First-principles data

GaAs, Si substitutional on As paired with a Sn substitutional on Ga, charge 0, atom: As with 3 Ga at 2.45 to 2.47 Å and 1 Sn at 2.61 Å, 2.6 Å from the defect by r2SCAN -> Bader charge of As (ground state) -0.68 e, change in the Bader charge of As (from the perfect crystal) -0.01 e